First-principles data

compound	method	shortest nearest-neighbor distance across the interface [Å]	interface dipole Δ [eV]
P63/mmc La(0001) on R-3 ZnSnF6(01-12)	r2SCAN+rVV10	2.21	-2.44